DFT (PBE) predicts that KFeAs2 (P21/m) has a magnetic moment of 0.00 μB per atom.
r²SCAN+D4 predicts that PHSF2 (P2_1/c) has a density of 2.08 g/cm³.